Simulation summary

* MoWNb₂ in F-43m, cubic: r2SCAN closest Nb–Mo contact distance 2.79 Å, distance between nearest niobium atoms 2.79 Å, closest Nb–W contact distance 2.79 Å
* Au₂ScLa₃ in Ibam, orthorhombic: r2SCAN closest Sc–Au contact distance 2.79 Å, closest La–Au contact distance 2.97 Å
* MgInVS4 in Imma: r2SCAN closest Mg–S contact distance 2.43 Å, closest V–S contact distance 2.48 Å, closest In–S contact distance 2.58 Å
* CsPuP₂O₈ in P-3, trigonal: r²SCAN+U closest P–O contact distance 1.48 Å, closest Pu–O contact distance 2.14 Å, closest Cs–O contact distance 3.20 Å
* SnBa₆O₂ in C2/m, monoclinic: r²SCAN+rVV10 closest Ba–O contact distance 2.48 Å, closest Ba–Sn contact distance 3.45 Å
* Ni₂NaO₄ in Pc, monoclinic: r²SCAN+U closest Ni–O contact distance 1.84 Å, closest Na–O contact distance 2.32 Å
* Hf5Bi4 in I4/m: r²SCAN+rVV10 closest Hf–Bi contact distance 2.98 Å, distance between nearest hafnium atoms 3.13 Å
* W₄MgO₁₂ in P-42m, tetragonal: r²SCAN+U closest W–O contact distance 1.89 Å, closest Mg–O contact distance 2.22 Å
* Mn₂ZnBaF₈ in P2/m, monoclinic: r²SCAN+U closest Zn–F contact distance 2.02 Å, closest Mn–F contact distance 2.07 Å, closest Ba–F contact distance 2.54 Å
* Li3Sc2AlS6 in C2/m: r2SCAN closest Al–S contact distance 2.44 Å, closest Sc–S contact distance 2.57 Å, closest Li–S contact distance 2.59 Å
* In₂La in P6/mmm, hexagonal: r2SCAN distance between nearest indium atoms 2.88 Å, closest La–In contact distance 3.49 Å
* GaFe₁₄Mo in Cmmm, orthorhombic: r2SCAN distance between nearest iron atoms 2.45 Å, closest Fe–Ga contact distance 2.50 Å, closest Mo–Fe contact distance 2.50 Å
* Zn₂Pt₅Ba₅ in C2/m, monoclinic: r2SCAN closest Pt–Zn contact distance 2.56 Å, distance between nearest platinum atoms 2.79 Å, closest Ba–Pt contact distance 3.17 Å
* ZnCuHfMg in F-43m, cubic: r2SCAN closest Hf–Cu contact distance 2.77 Å, closest Mg–Cu contact distance 2.77 Å, closest Mg–Zn contact distance 2.77 Å
* Sr₂TlRbI₆ in R3, rhombohedral: r²SCAN+rVV10 closest Sr–I contact distance 3.24 Å, closest Tl–I contact distance 3.51 Å, closest Rb–I contact distance 3.58 Å
* RhVP in P-62m, hexagonal: r2SCAN closest Rh–P contact distance 2.30 Å, closest V–P contact distance 2.50 Å
* Fe₃Sr₅F₁₉ in Cc, monoclinic: r²SCAN+U closest Fe–F contact distance 1.89 Å, closest Sr–F contact distance 2.35 Å
* InZr₃CN in P-3m1, trigonal: r2SCAN closest Zr–C contact distance 2.25 Å, closest Zr–N contact distance 2.28 Å, closest Zr–In contact distance 3.13 Å
* PtPd₂Mg₅ in Pbam, orthorhombic: r2SCAN closest Mg–Pt contact distance 2.64 Å, closest Mg–Pd contact distance 2.74 Å
* VAlCa₂O₅ in Cm, monoclinic: r²SCAN+U closest Al–O contact distance 1.74 Å, closest V–O contact distance 1.94 Å, closest Ca–O contact distance 2.29 Å
* RhPuH₅ in Immm, orthorhombic: r2SCAN closest Rh–H contact distance 1.66 Å, closest Pu–H contact distance 2.42 Å
* Pd₂Y₂O₅ in P4₂/m, tetragonal: r2SCAN closest Pd–O contact distance 2.01 Å, closest Y–O contact distance 2.23 Å
* Sn₂Sc₄N in I4/mmm, tetragonal: r2SCAN closest Sc–N contact distance 2.19 Å, closest Sc–Sn contact distance 3.01 Å
* In₃AuSr₄ in P4/mmm, tetragonal: r2SCAN closest Sr–Au contact distance 3.35 Å, closest Sr–In contact distance 3.48 Å